Simulation summary

Cu3Ti in #129; r²SCAN; total magnetic moment per atom: 0.00 μB per atom
NaInSb in P-3m1; r²SCAN; total magnetic moment per atom: 0.00 μB per atom